Calculated properties

copper iron iridium oxide (CuFeIrO6) [No. 163] | r2SCAN+U | N(E_F) including spin-orbit coupling: 0.45 per eV per atom
ordered ScGa1.5Al0.5 [No. 69] | DFT-r2SCAN | incompressibility: 90 GPa
TaO(AsO4) [No. 85] | DFT-r2SCAN | mean atomic volume: 12.4 Å^3/atom
Y-Fe-Ir-Ga compound Y2FeIrGa4 [No. 38] | DFT-r2SCAN | average Bader volume per Y atom: 15.2 Å^3 | average Bader volume per Fe atom: 16.5 Å^3 | average Bader volume per Ir atom: 24.4 Å^3 | average Bader volume per Ga atom: 18.2 Å^3
ytterbium iron rhodium germanide (YbFeRhGe2) [No. 119] | DFT-r2SCAN | average Bader volume per Yb atom: 15.8 Å^3 | average Bader volume per Fe atom: 13.0 Å^3 | average Bader volume per Rh atom: 19.4 Å^3 | average Bader volume per Ge atom: 18.6 Å^3
calcium yttrium telluride (CaY2Te3) [No. 164] | r2SCAN+rVV10 | Drude plasma frequency: 3.11 eV | v_F,rms: 5.19 ×10⁵ m/s | λ × ρ_0: 30.0 ×10⁻¹⁶ Ω m² | minimum plasma frequency: 1.49 eV | maximum plasma frequency: 3.67 eV | best-axis ρλ: 22.1 ×10⁻¹⁶ Ω m²
Ba3P2S8 (barium orthothiophosphate) [No. 14] | r2SCAN+rVV10 | mean net atomic charge of Ba from Bader analysis: 1.54 e | mean net atomic charge of P from Bader analysis: 1.64 e | mean net atomic charge of S from Bader analysis: -0.99 e
Ca-Zn-Ga compound Ca4ZnGa3 [No. 25] | DFT-r2SCAN | ε″ (interband, 0.5 eV): 36 | ε″ (interband, 0.75 eV): 21 | ε″ (interband, 1 eV): 26 | ε″ (interband, 1.25 eV): 29 | ε″ (interband, 1.5 eV): 20 | ε″ (interband, 2 eV): 13